gas-phase dissociative ionization e⁻ + SnMe3(NCO) → SnMe3 + NCO⁺ + 2 e⁻ by ωB97M-V//ωB97X-D3(BJ) (remark: not checked against measurements) => thermodynamic threshold (T = 0 K) 15.85 eV
gas-phase ion-pair formation e⁻ + Mg(NH2)(OtBu) → Mg(NH2)⁻ + OtBu⁺ (rearranged) + e⁻ by B2GP-PLYP-D3(BJ)//ωB97X-D3(BJ) (remark: not checked against measurements) => thermodynamic threshold (T = 0 K) 9.09 eV
gas-phase ion-pair formation e⁻ + SiF2(NHtBu) → SiF2⁻ + NHtBu⁺ (rearranged) + e⁻ by r2SCAN-D4//ωB97X-D3(BJ) (remark: not checked against measurements) => thermodynamic threshold (T = 0 K) 7.03 eV
gas-phase dissociative electron attachment e⁻ + W(CO)5(NCMe) → W(CO)5⁻ + MeCN, NCMe: acetonitrile by B2GP-PLYP-D3(BJ)//ωB97X-D3(BJ) (remark: not checked against measurements) => thermodynamic threshold (T = 0 K) -0.51 eV
gas-phase ion-pair formation e⁻ + 2-C5F8 → CF3CF2CCCF2⁺ + F⁻ + e⁻, parent molecule: octafluoro-2-pentyne by r2SCAN-D4//ωB97X-D3(BJ) (remark: not checked against measurements) => thermodynamic threshold (T = 0 K) 9.98 eV
gas-phase ion-pair dissociation e⁻ + TaI5 → TaI4⁺ + I⁻ + e⁻ by PBE0-D3(BJ)//ωB97X-D3(BJ) (remark: not checked against measurements) => thermodynamic threshold (T = 0 K) 5.69 eV
gas-phase ion-pair formation e⁻ + InMe(nBu) → InMe⁻ + nBu⁺ (rearranged) + e⁻ by ωB97M-V//ωB97X-D3(BJ) (remark: not checked against measurements) => thermodynamic threshold (T = 0 K) 7.78 eV
As(NH2)2⁻ + NH2 channel of dissociative attachment to As(NH2)3 in the gas phase by CCSD(T)//ωB97X-D3(BJ) (remark: not checked against measurements) => thermodynamic threshold (T = 0 K) 2.37 eV
process e⁻ + BH2(NCO) → BH2 + NCO⁻ (dissociative attachment, gas phase) by PBE0-D3(BJ)//ωB97X-D3(BJ) (remark: not checked against measurements) => thermodynamic threshold (T = 0 K) 2.46 eV
gas-phase dissociative electron attachment e⁻ + PtMe3(OH) → PtMe3⁻ + OH by PBE0-D3(BJ)//ωB97X-D3(BJ) (remark: not checked against measurements) => thermodynamic threshold (T = 0 K) 1.13 eV
gas-phase dissociative electron attachment e⁻ + Rh(C5Me5)(CO) → Rh(CO) + C5Me5⁻ by PBE0-D3(BJ)//ωB97X-D3(BJ) (remark: not checked against measurements; a ground state's spin is unsure) => thermodynamic threshold (T = 0 K) 1.64 eV
the gas-phase dissociative electron attachment e⁻ + SnMe3(OAc) → SnMe3⁻ + OAc by PBE0-D3(BJ)//ωB97X-D3(BJ) (remark: not checked against measurements) => thermodynamic threshold (T = 0 K) 2.45 eV
the gas-phase ion-pair formation e⁻ + AlH2(NMe3) → AlH2⁻ + NMe3⁺ + e⁻ by r2SCAN-D4//ωB97X-D3(BJ) (remark: not checked against measurements) => thermodynamic threshold (T = 0 K) 7.76 eV
gas-phase ion-pair dissociation e⁻ + NiF3 → NiF2⁺ + F⁻ + e⁻ by B2GP-PLYP-D3(BJ)//ωB97X-D3(BJ) (remark: not checked against measurements; an electronic state is unsure) => thermodynamic threshold (T = 0 K) 10.57 eV
gas-phase dissociative electron attachment e⁻ + ZnMe(OSiMe3) → Zn(OSiMe3)⁻ + CH3 by ωB97M-V//ωB97X-D3(BJ) (remark: not checked against measurements) => thermodynamic threshold (T = 0 K) 1.33 eV
gas-phase dissociative electron attachment e⁻ + Al(EtCp)Me → AlMe + EtCp⁻ by B2GP-PLYP-D3(BJ)//ωB97X-D3(BJ) (remark: not checked against measurements) => thermodynamic threshold (T = 0 K) 0.25 eV
PH(SH) + H⁻ channel of DEA to gaseous PH2(SH) by PBE0-D3(BJ)//ωB97X-D3(BJ) (remark: not checked against measurements) => thermodynamic threshold (T = 0 K) 2.46 eV
gas-phase dissociative ionization e⁻ + AsEt → As⁺ + C2H5 + 2 e⁻ by B2GP-PLYP-D3(BJ)//ωB97X-D3(BJ) (remark: not checked against measurements; an atom's spin-orbit lowering may be too small) => thermodynamic threshold (T = 0 K) 11.88 eV
the gas-phase ion-pair formation e⁻ + LuO → Lu⁺ + O⁻ + e⁻ by CCSD(T)//ωB97X-D3(BJ) (remark: not checked against measurements) => thermodynamic threshold (T = 0 K) 10.51 eV
gas-phase dissociative electron attachment e⁻ + AlMe2(nBu) → AlMe(nBu) + CH3⁻ by B2GP-PLYP-D3(BJ)//ωB97X-D3(BJ) (remark: not checked against measurements) => thermodynamic threshold (T = 0 K) 3.52 eV
gas-phase DEA reaction PCl2Br + e⁻ → PCl2⁻ + Br by B2GP-PLYP-D3(BJ)//ωB97X-D3(BJ) (remark: not checked against measurements) => thermodynamic threshold (T = 0 K) 1.02 eV
gas-phase dissociative electron attachment e⁻ + CH2NMe2 → CH3N(CH)CH3 + H⁻, parent molecule: dimethylaminomethyl radical by PBE0-D3(BJ)//ωB97X-D3(BJ) (remark: not checked against measurements) => thermodynamic threshold (T = 0 K) 2.55 eV
dissociative electron ionisation of isolated Si(NH3) (products: Si, NH3⁺, 2 e⁻) by r2SCAN-D4//ωB97X-D3(BJ) (remark: not checked against measurements) => thermodynamic threshold (T = 0 K) 11.02 eV
process e⁻ + AlH2(NiPr2) → AlH2 + NiPr2⁻ (dissociative attachment, gas phase) by ωB97M-V//ωB97X-D3(BJ) (remark: not checked against measurements) => thermodynamic threshold (T = 0 K) 3.31 eV
gas-phase DEA reaction PtOBr2 + e⁻ → PtBr2⁻ + O by PBE0-D3(BJ)//ωB97X-D3(BJ) (remark: not checked against measurements; a ground state's spin is unsure) => thermodynamic threshold (T = 0 K) -0.86 eV
gas-phase dissociative ionization e⁻ + GaMe2(NHtBu) → GaMe2⁺ + NHtBu + 2 e⁻ by B2GP-PLYP-D3(BJ)//ωB97X-D3(BJ) (remark: not checked against measurements) => thermodynamic threshold (T = 0 K) 9.63 eV
gas-phase dissociative ionization e⁻ + AlMe2(OMe) → AlMe2 + OCH3⁺ (rearranged) + 2 e⁻ by B2GP-PLYP-D3(BJ)//ωB97X-D3(BJ) (remark: not checked against measurements) => thermodynamic threshold (T = 0 K) 12.18 eV
OH⁻ formation from gaseous H3PO4 by electron-induced ion-pair dissociation, leaving PO(OH)2⁺, parent molecule: phosphoric acid by r2SCAN-D4//ωB97X-D3(BJ) (remark: not checked against measurements) => thermodynamic threshold (T = 0 K) 11.45 eV
OsF3 + O⁻ channel of DEA to gaseous OsOF3 by CCSD(T)//ωB97X-D3(BJ) (remark: not checked against measurements; some of this molecule's thresholds have a large triples correction) => thermodynamic threshold (T = 0 K) 4.05 eV
gas-phase dissociative electron attachment e⁻ + n-C5H12 → nBu + CH3⁻, parent molecule: pentane by CCSD(T)//ωB97X-D3(BJ) (remark: not checked against measurements) => thermodynamic threshold (T = 0 K) 3.71 eV
gas-phase ion-pair formation e⁻ + GaHMeCl → GaMeCl⁺ + H⁻ + e⁻ by B2GP-PLYP-D3(BJ)//ωB97X-D3(BJ) (remark: not checked against measurements) => thermodynamic threshold (T = 0 K) 9.68 eV
the gas-phase dissociative electron attachment e⁻ + AlHEt2 → AlEt2 + H⁻ by ωB97M-V//ωB97X-D3(BJ) (remark: not checked against measurements) => thermodynamic threshold (T = 0 K) 2.91 eV